Simulation summary

MnMg₄Te₄S (I4̄, tetragonal)
functional: r2SCAN+rVV10 and HSE06
highest polar longitudinal optical phonon frequency: 346 1/cm

MoZnN₂ (P6₃mc, hexagonal), for T = 600 K
functional: r²SCAN
phonon frequency at which cumulative κ_lat reaches 50% of the total: 157 1/cm
phonon frequency at which cumulative κ_lat reaches 90% of the total: 272 1/cm